Simulation summary

| Compound | Symmetry | Case | Theory | Remark | Log10 of the solubility in Cl atoms per host atom (100 °C) | Log10 of the solubility in Cl atoms per host atom (400 °C) | Log10 of the solubility in Cl atoms per host atom (800 °C) |
|---|---|---|---|---|---|---|---|
| Au | No. 225 | Cl interstitial (Cl_i), P_Cl2 = 1 bar, solid solution only, compounds not considered | RPBE on rescaled r²SCAN geometries | not checked against measurements; the small cell strains the interstitial, raising its energy | -46.8 | -27.8 | -19.0 |
| Fe | No. 229 | Cl at a vacancy trap site, FM order, vacancy fraction at its equilibrium value, P_Cl2 = 1 bar, formation of compound phases not considered | RPBE | not checked against measurements | -38.7 | -22.6 | -15.1 |